First-principles data

| Formula | Space group | Theory | Calculated band gap [eV] |
|---|---|---|---|
| WNi4Al3 | I4/mmm, no. 139 | r2SCAN+rVV10 | 0.00 |